Computed values

monoclinic MgCd5SeTe5 (space group Pm, #6), bromine substituting for selenium, 1 out of 4 | N12 (remark: doubtful: it includes the strain energy of another functional's geometry) | substitution energy E_sub: 0.62 eV
tetragonal Ti4NiGe3 (space group I4/mcm, #140) | HISS | computed energy band gap: 0.00 eV
orthorhombic ordered Sc0.25Al0.75N (space group Amm2, #38), neutral oxygen in an interstitial position, vs. pure elements, 64 atoms/cell | SevenNet-0 (machine-learned potential) | defect formation enthalpy ΔH_f: 0.78 eV
trigonal Hf2CoCu3Al2 (space group P3m1, #156), neutral missing copper atom (next to 3 Al, 1 Co, 3 Cu and 4 Hf), vs. pure elements, 32 atoms/cell | r2SCAN+SOC (remark: doubtful: it includes the strain energy of another functional's geometry) | defect formation enthalpy ΔH_f: 1.52 eV